{"compound": "ordered Ge0.5Si0.5O2", "space_group": "No. 216", "method": "DFT-PBEsol", "calculated density [g/cc]": 2.358, "nearest-neighbor distance averaged over all atoms [Å]": 1.638}
{"compound": "Mn2Fe4HgGe", "space_group": "R-3m", "method": "SevenNet-l3i5 (machine-learned potential)", "remark": "not the ground state; doubtful: it relaxed to a cell whose proportions differ from the given one's by over 8%; without LO-TO splitting", "top zone-centre optical mode [cm⁻¹]": 396}
{"compound": "TiNb2TaO8", "space_group": "Pm", "system": "-0.8% biaxial strain in the (010) plane", "method": "DFT-PBEsol", "calculated E_gap [eV]": 0.00}
{"compound": "TiWNiCu", "space_group": "No. 99", "method": "LAK", "remark": "doubtful: it includes the strain energy of another functional's geometry", "formation energy [eV/atom]": 0.13}
{"compound": "ordered La4N2S1.5Se1.5", "space_group": "No. 6", "system": "(001) plane strained biaxially by -1.5%", "method": "DFT-PBEsol", "average electron effective mass [m0]": 0.88}
{"compound": "SnSSe", "space_group": "No. 164", "system": "(0001) plane strained biaxially by -2.4%, remaining dimensions unchanged", "method": "vdW-DF-cx", "strain energy per atom [meV/atom]": 13.07, "average in-plane stress (tensile positive) [GPa]": -3.712}
{"compound": "SbVTe4", "system": "2D form, +3% in-plane uniaxial strain perpendicular to the shortest lattice vector", "method": "DFT-PBE", "work function φ [eV]": 5.06}
{"compound": "NbMoC", "space_group": "No. 129", "method": "MACE-MPA-0 (machine-learned potential)", "volume [Å³/atom]": 13.2}